## Al2O3-covered Si(001), O atom (bonded to 2 Al at 1.69 to 1.71 Å with an angle of 121°; 2.5 Å into the amorphous Al2O3 from the interface) in a stack
HSE06 ΔSCF results
remark: atoms' shifts narrowly missed their lab check; one small model of the interface
O 1s CLS vs. mean BE inside a-Al2O3: -1.16 eV

## non-crystalline In–Ga–Zn oxide with [In]:[Ga]:[Zn] = 1:1:4, O atom (neighbours Ga at 1.90 Å (which has 5 O), In at 2.10 Å (6 O), Zn at 2.11 Å (4 O), Zn at 2.20 Å (4 O); 2.79 Å from the defect) at an O vacancy (charge 0; the missing O was bonded to 1 Ga and 3 Zn; nearest metals Zn at 1.5 Å, Ga at 1.6 Å, Zn at 2.2 Å, Zn at 2.6 Å and Zn at 2.8 Å)
LAK ΔSCF on r2SCAN geometries results
remark: not checked against measurements; a learned potential made the glass; includes a lasting rearrangement of the glass
O 1s BE shift vs. mean O BE of the defect-free film: -0.15 eV

## bare Mo(110) slab, O atom (bonded to C, and to 3 Mo of the surface) of intact adsorbed acetic acid, adsorbate coverage of 0.89 per nm²
RPBE ΔSCF on r2SCAN+rVV10 geometries results
remark: not checked against measurements
O 1s CLS vs. C-bonded O in gas-phase AcOH (WF of the adsorbate-free surface added): -1.85 eV

## non-crystalline In–Ga–Zn oxide with [In]:[Ga]:[Zn] = 2:3:1, O atom (neighbours Ga at 1.83 Å (which has 4 O), Zn at 1.93 Å (4 O), Zn at 2.02 Å (4 O), Zn at 2.19 Å (5 O)), sample 2, generated by quenching, no defect introduced
LAK ΔSCF on r2SCAN geometries results
remark: not checked against measurements; a learned potential made the glass
O 1s BE shift vs. mean O BE of the defect-free film: 0.64 eV

## amorphous InGaZnO4, O atom (of a hydroxyl; neighbours Ga at 1.93 Å (which has 3 O), In at 2.62 Å (6 O); H at 0.992 Å; 0.99 Å from the defect) at interstitial H (charge -1; as a hydroxyl; nearest metals Ga at 2.2 Å, Zn at 2.3 Å, Ga at 2.7 Å, Ga at 2.7 Å and In at 3.0 Å)
HSE06 ΔSCF on r2SCAN geometries results
remark: a learned potential made the glass; metals trap two of the electrons, and in HSE06 such forms are almost never as stable as charge +1; without the cell's charged background, about 0.2 eV higher per unit of positive charge
O 1s BE shift vs. mean O BE of the defect-free film: 0.75 eV

## amorphous Ga2O3, O atom (neighbours Ga at 1.84 Å (which has 4 O), Ga at 1.86 Å (4 O), Ga at 1.91 Å (5 O)), defect-free, quenched sample 1
r2SCAN ΔSCF results
remark: not checked against measurements; a learned potential made the glass
O 1s BE shift vs. mean O BE of the defect-free film: -0.11 eV

## amorphous Al2O3 on an amorphous InGaZn4O7 substrate, O atom (bonded to 1 H at 0.96 Å and 2 Al at 1.79 to 1.81 Å; bonded to the added H; 4.3 Å into the amorphous Al2O3 from the interface) at an O vacancy with added 2 H (charge +2; 1.4 Å into the amorphous Al2O3 from the interface) in a stack
r2SCAN ΔSCF on HSE06 geometries results
remark: atoms' shifts narrowly missed their lab check; one small model of the interface; includes a wider rearrangement of the stack
ΔEB(O 1s) relative to the same atom in the defect-free system: 2.76 eV

## Si(110)/SiO2/HfO2 stack, O atom (bonded to 1 Si at 1.62 Å and 1 Hf at 1.95 Å with an angle of 143°; 2.0 Å into the amorphous SiO2 from the SiO2/HfO2 interface nearest the channel's upper face) in a stack
r2SCAN ΔSCF on HSE06 geometries results
remark: atoms' shifts narrowly missed their lab check; one small model of the interface
O 1s photoelectron peak shift in binding energy, zeroed at the mean line within the amorphous SiO2 film on the channel's upper side: -1.03 eV

## SiO2/4H-SiC (polar faces), O atom (bonded to 1 C at 1.45 Å and 1 Si at 1.69 Å with an angle of 118°; 4.1 Å from the defect's centre; 0.5 Å into the amorphous SiO2 from the interface at the C face (000-1) of 4H-SiC) at an O vacancy (charge +2; 1.7 Å into the amorphous SiO2 from the interface at the C face (000-1) of 4H-SiC) in a stack
HSE06 ΔSCF results
remark: atoms' shifts narrowly missed their lab check; one small model of the interface
ΔEB(O 1s) relative to the same atom in the defect-free system: 0.97 eV

## non-crystalline In–Ga–Zn oxide with [In]:[Ga]:[Zn] = 3:2:1, O atom (of those within 4 Å) whose 1s level changes most at an O vacancy (charge 0)
LAK ΔSCF on r2SCAN geometries results
remark: not checked against measurements; a learned potential made the glass; some sites may ionize in a larger cell; some sites aren't minima in HSE06
average O 1s chemical shift from the mean oxygen binding energy in the defect-free film (8 sites): -0.19 eV
Eb(O 1s, lowest of 8 sites) − Eb(O 1s, defect-free film mean): -1.25 eV
O 1s binding energy minus its mean over O atoms in the defect-free film, highest of 8 sites: 0.80 eV
site-to-site variation (1σ) in the O 1s core-level shift across 8 sites: 0.62 eV

## non-crystalline In–Ga–Zn oxide with [In]:[Ga]:[Zn] = 4:2:3, O atom (neighbours Ga at 1.89 Å (which has 4 O), Ga at 2.11 Å (5 O), In at 2.16 Å (5 O), Zn at 2.17 Å (4 O); 1.68 Å from the defect) at an O vacancy (charge +2; the missing O was bonded to 1 In, 1 Ga and 1 Zn; nearest metals Zn at 2.0 Å, Ga at 2.5 Å, In at 2.5 Å, Zn at 3.2 Å and Ga at 3.6 Å)
r2SCAN ΔSCF results
remark: not checked against measurements; a learned potential made the glass; without the cell's charged background, about 0.2 eV higher per unit of positive charge
O 1s BE shift vs. mean O BE of the defect-free film: 1.32 eV

## bare Ta(110) slab, O atom (in CH3O; bonded to C, and to 3 Ta of the surface) of reacted MeOH (split into CH3O (on Ta) and H (on Ta)), adsorbate coverage of 0.81 per nm²
RPBE ΔSCF on r2SCAN+rVV10 geometries results
remark: not checked against measurements; other products may be lower
core-level O 1s binding-energy shift (relative to O bonded to H and C in gaseous MeOH, after adding the adsorbate-free surface's work function): -1.95 eV

## amorphous In-Ga-Zn oxide (In:Ga:Zn = 3:1:1), O atom (neighbours Zn at 1.95 Å (which has 4 O), In at 2.08 Å (4 O), In at 2.20 Å (6 O), Zn at 2.22 Å (5 O); 2.69 Å from the defect) at an O vacancy holding one H (charge +1; as H on metal; the missing O was bonded to 1 In and 3 Zn; nearest metals In at 2.0 Å, Zn at 2.1 Å, Zn at 2.2 Å, Zn at 2.7 Å and Zn at 3.2 Å)
r2SCAN ΔSCF results
remark: not checked against measurements; a learned potential made the glass; without the cell's charged background, about 0.2 eV higher per unit of positive charge
O 1s BE shift vs. mean O BE of the defect-free film: 0.09 eV

## monoclinic-phase (001) HfO2 on top of a-SiO2, O atom (bonded to 1 Si at 1.59 Å and 1 Hf at 2.01 Å with an angle of 142°; 1.3 Å from the defect's centre; 0.4 Å into the amorphous SiO2 from the interface) at an O vacancy (charge +2; 0.2 Å into the monoclinic HfO2 from the interface) in a stack
PBEsol ΔSCF on HSE06 geometries results
remark: atoms' shifts narrowly missed their lab check; one small model of the interface; includes a wider rearrangement of the stack; atoms move off their sites; the defect has rebonded away from its first site; not converged with the cell's size
ΔEB(O 1s) relative to the same atom in the defect-free system: 0.23 eV
ΔEB^initial(O 1s) vs. the same atom without the defect: 0.18 eV
screening part of the defect-induced O 1s core-level shift (same atom, with vs. without the defect): 0.05 eV

## amorphous InGaO_x (In/Ga = 1/2), O atom (neighbours Ga at 1.82 Å (which has 4 O), In at 2.11 Å (6 O), In at 2.14 Å (6 O); 3.88 Å from the defect) at an O vacancy (charge 0; the missing O was bonded to 1 In and 2 Ga; nearest metals Ga at 1.6 Å, Ga at 1.8 Å, In at 2.2 Å, Ga at 3.2 Å and Ga at 3.5 Å)
LAK ΔSCF on r2SCAN geometries results
remark: not checked against measurements; a learned potential made the glass
O 1s BE shift vs. mean O BE of the defect-free film: -0.23 eV

## SiO2/Si0.5Ge0.5(001) strained to Si, O atom (bonded to 2 Si at 1.61 to 1.68 Å with an angle of 134°; 3.3 Å from the defect's centre; 0.8 Å into the amorphous SiO2 from the interface) at a Si dangling bond (backed by two Si and one Ge) (charge -1; 0.5 Å into the Si0.5Ge0.5 from the interface) in a stack
r2SCAN ΔSCF on HSE06 geometries results
remark: atoms' shifts narrowly missed their lab check; one small model of the interface; the alloy is an ordered stand-in
O 1s binding energy shift relative to the average inside the defect-free amorphous SiO2: -1.68 eV

## non-crystalline In–Ga–Zn oxide with [In]:[Ga]:[Zn] = 3:1:2, O atom (neighbours Zn at 2.07 Å (which has 4 O), In at 2.15 Å (5 O), In at 2.20 Å (5 O), In at 2.25 Å (5 O); 3.34 Å from the defect) at an O vacancy (charge +2; the missing O was bonded to 3 In and 1 Zn; nearest metals Zn at 1.9 Å, In at 1.9 Å, In at 2.6 Å, In at 2.9 Å and In at 3.0 Å)
r2SCAN ΔSCF results
remark: not checked against measurements; a learned potential made the glass; without the cell's charged background, about 0.2 eV higher per unit of positive charge
O 1s BE shift vs. mean O BE of the defect-free film: 0.56 eV

## α-alumina [R-3c, No. 167], Si(Al)-O(i) associate, charge -1, atom: O with 4 Al at 1.86 to 1.97 Å and 3 O at 2.16 to 2.28 Å, part of the defect
PBEsol ΔSCF on r2SCAN geometries results
remark: such values missed their lab check
O 1s core-electron binding energy shift (ΔCEBE) relative to the pristine lattice: -1.63 eV

## non-crystalline In–Ga–Zn oxide with [In]:[Ga]:[Zn] = 1:3:2, random atom, without defects
HSE06 ΔSCF on r2SCAN geometries results
remark: not checked against measurements; a learned potential made the glass
O 1s XPS binding-energy shift from the element's average in the defect-free film (mean over the 4 sites with a bonding environment of 1 In, 1 Ga and 1 Zn): -0.37 eV
average Zn 2p chemical shift from the mean zinc binding energy in the defect-free film (12 sites): -0.10 eV
Eb(Zn 2p, lowest of 12 sites) − Eb(Zn 2p, defect-free film mean): -0.47 eV
Zn 2p binding energy minus its mean over Zn atoms in the defect-free film, highest of 12 sites: 0.36 eV
site-to-site variation (1σ) in the Zn 2p core-level shift across 12 sites: 0.22 eV
average Zn 2p binding energy shift of the 5 Zn atoms coordinated by 4 O, with respect to the Zn average in the defect-free film: -0.15 eV

## zinc oxide, F(O)-Mg(Zn) associate, charge +1, atom: O with 1 Mg at 1.94 Å and 3 Zn at 1.97 to 1.98 Å, 1.9 Å from the defect
PBEsol ΔSCF on r2SCAN geometries results
remark: such values missed their lab check
O 1s core-electron binding energy shift (ΔCEBE) relative to the pristine lattice: 0.32 eV

## SiO2/GaN system (polar GaN orientations), O atom (bonded to 2 Si at 1.63 to 1.65 Å with an angle of 140°; 3.2 Å from the defect's centre; 2.3 Å into the amorphous SiO2 from the interface at the Ga face (0001) of GaN) at an O vacancy (charge 0; 4.4 Å into the amorphous SiO2 from the interface at the Ga face (0001) of GaN) in a stack
r2SCAN ΔSCF on HSE06 geometries results
remark: atoms' shifts narrowly missed their lab check; one small model of the interface
ΔEB(O 1s) relative to the same atom in the defect-free system: 0.00 eV

## bare Cu(111) slab, O atom (bonded to C, and to Cu of the surface) of intact adsorbed CF3COOH, adsorbate coverage of 1.14 per nm²
PBEsol ΔSCF on r2SCAN+rVV10 geometries results
remark: not checked against measurements
O 1s CLS vs. C-bonded O in gas-phase CF3COOH (WF of the adsorbate-free surface added): -2.30 eV

## non-crystalline In–Ga–Zn oxide with [In]:[Ga]:[Zn] = 5:1:3, O atom (neighbours Zn at 1.97 Å (which has 4 O), Zn at 2.03 Å (4 O), In at 2.14 Å (5 O), In at 2.19 Å (5 O)), sample 3, generated by quenching, no defect introduced
HSE06 ΔSCF on r2SCAN geometries results
remark: not checked against measurements; a learned potential made the glass
O 1s BE shift vs. mean O BE of the defect-free film: 0.09 eV

## SiO2/Si0.75Ge0.25(001) strained to Si, O atom (bonded to 2 Si at 1.63 to 1.64 Å with an angle of 134°; 4.0 Å from the defect's centre; 2.5 Å into the amorphous SiO2 from the interface) at an O vacancy (charge 0; 5.6 Å into the amorphous SiO2 from the interface) in a stack
HSE06 ΔSCF results
remark: atoms' shifts narrowly missed their lab check; one small model of the interface; the alloy is an ordered stand-in
O 1s binding energy shift relative to the average inside the defect-free amorphous SiO2: -0.06 eV

## a-Al2O3/β-Ga2O3(-201), O atom (bonded to 3 Al at 1.78 to 1.99 Å; 1.0 Å into the amorphous Al2O3 from the interface) in a stack
r2SCAN ΔSCF on HSE06 geometries results
remark: atoms' shifts narrowly missed their lab check; one small model of the interface; the glass has partly ordered; includes this model's interface dipole
O 1s core-level shift relative to the mean binding energy inside the β-Ga2O3: 0.30 eV

## monoclinic hafnium oxide [P2_1/c, No. 14], C(O)-H(i) associate, charge +3, on the O site with 3 Hf at 2.04 to 2.14 Å, atom: O with 1 C at 1.46 Å and 3 Hf at 2.20 to 2.32 Å, 1.5 Å from the defect
HSE06 ΔSCF on r2SCAN geometries results
remark: such values missed their lab check
O 1s BE shift referenced to the same crystallographic site in the pristine host: 2.61 eV
ΔEB(O 1s) relative to the perfect-crystal O site average: 2.87 eV

## clean TiN(100) surface, O atom (in OH; bonded to H, and to Ti of the surface; donating an H bond to O) of reacted MeSO3H (split into CH3O2S (on Ti) and OH (on Ti)), adsorbate coverage of 0.86 per nm²
PBEsol ΔSCF on r2SCAN+rVV10 geometries results
remark: not checked against measurements; other products may be lower
core-level O 1s binding-energy shift (relative to O bonded to H and S in gaseous MeSO3H, after adding the adsorbate-free surface's work function): -6.54 eV

## β-Si3N4(0001) with 6.0 NH2 and 6.0 NH per nm², O atom (in CH2O; bonded to C, and to Si of the surface; accepting an H bond from N) of reacted HCHO (turned into CH4NO (with NH2 from the slab, on Si)), coverage 0.67 per nm²
HSE06 ΔSCF on r2SCAN+rVV10 geometries results
remark: not checked against measurements; other products may be lower
O 1s core-level shift with respect to C-bound O in gaseous HCHO: -3.89 eV

## amorphous InGaO_x (In/Ga = 1/1), O atom (neighbours Ga at 1.86 Å (which has 4 O), In at 2.12 Å (5 O), In at 2.24 Å (6 O), In at 2.59 Å (6 O)), sample 2, generated by quenching, no defect introduced
HSE06 ΔSCF on r2SCAN geometries results
remark: not checked against measurements; a learned potential made the glass
O 1s BE shift vs. mean O BE of the defect-free film: 0.14 eV

## amorphous In-Ga-Zn oxide (In:Ga:Zn = 10:1:1), O atom (neighbours In at 2.19 Å (which has 6 O), In at 2.20 Å (5 O), In at 2.25 Å (6 O)), defect-free, quenched sample 4
HSE06 ΔSCF on r2SCAN geometries results
remark: not checked against measurements; a learned potential made the glass
O 1s BE shift vs. mean O BE of the defect-free film: -0.24 eV

## am-SiO2 with a surface concentration of 4.1 Si-CH3 moieties per nm², O atom (in C2H4O2; bonded to C, and to Si of the surface) of reacted acetic acid (turned into C3H7O2 (with CH3 from the slab, on Si)), adsorbate coverage of 0.69 per nm²
PBEsol ΔSCF on r2SCAN+rVV10 geometries results
remark: not checked against measurements; one small patch, and a learned potential made the glass; other products may be lower
O 1s core-level shift with respect to C-bound O in gaseous AcOH: -1.47 eV

## Ru(0001)/a-SiO2/Ru(0001) MIM structure with 1.1 added oxygen atoms per nm², O atom (bonded to 2 Si at 1.62 to 1.67 Å with an angle of 127°; 2.6 Å from the defect's centre; 4.1 Å into the amorphous SiO2 from the electrode's outer plane) at an O vacancy (3.8 Å into the amorphous SiO2 from the electrode's outer plane) in a stack
r2SCAN ΔSCF results
remark: atoms' shifts narrowly missed their lab check; one small model of the interface; the shift's zero is unsure by a few tenths of an eV
O 1s XPS chemical shift from the mean binding energy 3–5.5 Å from the metal electrode in defect-free amorphous SiO2: 0.04 eV